DFT results

With r2SCAN+rVV10, we obtain for Ta$_2$TiC$_2$ [Immm] a DOS within ~0.2 eV of E$_F$ of 0.446 states/eV per atom. Calculations on Ti$_2$SiMoC$_4$ [P3m1] with LAK yield a DOS within ~0.2 eV of E$_F$ of 0.263 states/eV per atom.